Formula & Functional & Remark & Electron barrier from the first layer into the second [eV] \\
\hline
SrZrO$_3$/BaTiO$_3$, pseudomorphic on BaTiO$_3$(001) & a dielectric-dependent hybrid + spin-orbit coupling & this method failed a lab check: barrier for electrons & -1.876 \\